orthorhombic InMn3Ti5 (space group Imm2, orthorhombic) was studied in BEEF-vdW, where its N(E) within ~0.4 eV of E_F equals 1.005 states/eV per atom. Ti3In (space group Fm-3m) was studied in PBEsol, where its N(E) within ~0.4 eV of E_F equals 1.416 states/eV per atom, its spin polarisation near the Fermi level equals -7.18 % and its highest spin moment of any atom equals 0.951 μ_B. A Ni-on-Al substitution (next to 9 Al and 3 Mo) in rhombohedral Al5Mo (space group R-3c, rhombohedral) (1 in 40) was studied in OFR2, where its N(E) within ~0.4 eV of E_F equals 0.244 states/eV per atom. Within HSE06+D3(BJ), a Se-on-Te substitution in tetragonal VSiTe (space group P4/nmm, tetragonal) (1 in 8) is found to have a N(E) within ~0.4 eV of E_F of 0.395 states/eV per atom. Within PBEsol, a neutral Sc-on-Rh antisite (site 2 of 2) in Sc4FeRh3 (space group I4/mmm) (32-atom cell) (remark: doubtful: the average over energy may be far from the value at the Fermi level itself, and can even change the other way) is found to have a N(E) within ~0.4 eV of E_F of 0.496 states/eV per atom. A Cd-on-Ga substitution in rhombohedral GaCu3Sc2 (space group R-3m, rhombohedral) (1 in 4) was studied in r2SCAN, where its N(E) within ~0.4 eV of E_F equals 0.696 states/eV per atom. Within LDA, Sb substituting for S (next to 1 Hf and 2 Ti) in HfTi2SnS8 (space group C2/m) (1 in 32) is found to have a N(E) within ~0.4 eV of E_F of 0.305 states/eV per atom. Within PBEsol, a Pb-on-Bi substitution in hexagonal Bi3Ba5 (space group P63/mcm, hexagonal) (1 in 12) is found to have a N(E) within ~0.4 eV of E_F of 0.483 states/eV per atom. A Pd-on-Ir substitution (site 3 of 3) in monoclinic Ir3Ru3W2 (space group Pm, monoclinic) (1 in 12) was studied in r2SCAN, where its N(E) within ~0.4 eV of E_F equals 0.493 states/eV per atom. Within r2SCAN+SOC, a neutral Ti-on-Ta antisite defect (site 2 of 4) in orthorhombic Ti3Ta5C8 (space group C222, orthorhombic) (32-atom cell) is found to have a N(E) within ~0.4 eV of E_F of 0.285 states/eV per atom. Within HSE12, a Zn-on-Ga substitution (next to 1 Ga and 3 Pt) in triclinic Ga3PtY3 (space group P-1, triclinic) (1 in 12) is found to have a N(E) within ~0.4 eV of E_F of 0.401 states/eV per atom. A Sb-on-Ta substitution in tetragonal PdTa (space group P4/nmm, tetragonal) (1 in 16) was studied in HSE06, where its N(E) within ~0.4 eV of E_F equals 0.363 states/eV per atom. Within HSE06, monoclinic PbSn4Se5S (space group C2/m, monoclinic) is found to have a N(E) within ~0.4 eV of E_F of 0.327 states/eV per atom. A neutral Pd vacancy defect (site 4 of 5) in tetragonal GaPd12Mg3 (space group P4/mmm, tetragonal) (32-atom cell) was studied in r2SCAN, where its N(E) within ~0.4 eV of E_F equals 0.748 states/eV per atom. Within optB88-vdW, a neutral Y-on-Ir antisite in Y2VIr3 (space group R-3m) (24-atom cell) is found to have a N(E) within ~0.4 eV of E_F of 0.636 states/eV per atom. Within PBEsol, a Zr-on-Sc substitution (next to 10 In and 2 Sc) in triclinic In7Sc3 (space group P-1, triclinic) (1 in 9) is found to have a N(E) within ~0.4 eV of E_F of 0.506 states/eV per atom.